Simulation summary

| formula | symmetry | method | remark | result |
|---|---|---|---|---|
| AgGeF5 | C2/c | DFT (r2SCAN) | - | Bader partial charge averaged over Ag sites 0.86 e; Bader partial charge averaged over Ge sites 2.80 e; Bader partial charge averaged over F sites -0.73 e |
| CuInAt4 | I-4 | r²SCAN+rVV10 | - | number of electrons in occupied 3d states per Cu atom 9.9; centroid of the occupied Cu 3d PDOS (E_VBM = 0) -1.18 eV; number of electrons in occupied 5s states per In atom 1.2; centroid of the occupied In 5s PDOS (E_VBM = 0) -5.92 eV; number of electrons in occupied 5p states per In atom 1.6; centroid of the occupied In 5p PDOS (E_VBM = 0) -4.92 eV |
| La2TaRh3Ge4 | P-4m2 | DFT (r2SCAN) | - | DOS(EF) (with SOC) 0.65 per eV per atom |
| Ga2SnCl8 | C2/m | r²SCAN+rVV10 | - | heat of formation -1.33 eV/atom |
| Sr3Fe2RuO9 | P-3m1 | r²SCAN+U | - | number of electrons in occupied 3d states per Fe atom 5.6; Fe 3d-band center vs. EF (occupied states) -6.37 eV; number of electrons in occupied 4d states per Ru atom 5.5; Ru 4d-band center vs. EF (occupied states) -4.76 eV; number of electrons in occupied 2p states per O atom 5.1; O 2p-band center vs. EF (occupied states) -3.13 eV |
| Sc6PtGa2 | Immm | DFT (r2SCAN) | - | μ0M 0.037 T; Fermi-level spin polarization -9 % |
| Rb2NaNpS4 | P2/m | r²SCAN+rVV10 | - | number of electrons in occupied 4p states per Rb atom 6.0; centroid of the occupied Rb 4p PDOS (E_VBM = 0) -10.72 eV; number of electrons in occupied 6d states per Np atom 2.5; number of electrons in occupied 5f states per Np atom 3.9; centroid of the occupied Np 5f PDOS (E_VBM = 0) -1.12 eV; number of electrons in occupied 3p states per S atom 4.7 |
| Cu2ZnGeTe3S | Cm | r²SCAN+rVV10 | - | perceptual lightness L* 62; CIELAB red-green coordinate a* -1; CIELAB yellow-blue coordinate b* -4; chroma C* 4 |
| Na3Pm2TmSe6 | C2/m | hybrid DFT (HSE06) | 4f levels left out | calculated VBM–CBM gap 2.57 eV |
| Tl8HgO4 | C2/m | r²SCAN+rVV10 | - | R(450 nm) 32 %; R(550 nm) 31 %; R(633 nm) 33 %; R(650 nm) 33 % |
| BaY(BO3)2 | R-3 | DFT (r2SCAN) | - | principal EFG component Vzz at the B site 2.69 ×10²¹ V/m²; ηQ(B) 0.00; magnitude of e²qQ/h at the B site 2.64 MHz; maximum boron nuclear quadrupole resonance (NQR) frequency 1.32 MHz; principal EFG component Vzz at the O site 2.54 ×10²¹ V/m²; ηQ(O) 0.97 |
| Zn3Ni2Mn4O12 | C2/c | r²SCAN+U shifted to the HSE06 gap | - | static refractive index n(0) 2.30; electronic dielectric constant 5.28; refractive index n (λ = 589 nm) 2.57; Δn (long-wavelength limit) 0.055; birefringence at 589 nm 0.043; direct optical absorption onset E_onset at 1 μm⁻¹ 2.06 eV |
| BaPtBiAs | Cmcm | r²SCAN+rVV10 | - | minimum platinum–arsenic bond distance d_min 2.45 Å; minimum platinum–bismuth bond distance d_min 2.83 Å; minimum barium–arsenic bond distance d_min 3.38 Å |
| C11H12F6 | P-1 | hybrid DFT (HSE06) | - | calculated VBM–CBM gap 4.75 eV |
| ScZrCo2Al | Imm2 | DFT (r2SCAN) | - | elastic tensor component C44 34.8 GPa; elastic tensor component C55 62.1 GPa; elastic tensor component C66 56.2 GPa |
| C14H13N3O | P21 | r²SCAN+rVV10 | - | volume per atom 9.3 Å³/atom |